Simulation summary

Q: What does LDA give for Ba₂CaPbO (space group P4/mmm) (remark: doubtful: the cell and its end members may not have kept one structure)?
A: The enthalpy of mixing ΔH_mix from the Pm3̄m end members Ba₃PbO and Ca₃PbO is 68.82 meV/atom.